The band of the torsion of OH bonded to Hf (mixed with the bend of OH bonded to Hf and Si; one mode per cell) at the reacting site after the step O-HfCl2(OH)* + H2O → O-HfCl(OH)2* + HCl (earlier: HfCl4 binds at O-H and loses Cl as HCl, then H2O replaces the grafted group's Cl with OH, releasing HCl) on α-cristobalite SiO2(101) with 4.9 single silanols per nm² (1.6 nm² cell) was studied in rev-vdW-DF2 (remark: not checked against measurements; the product may have lower forms; less sure, as it couples to atoms that were held), where its infrared intensity (per cell, field normal to the surface) equals 53 km/mol.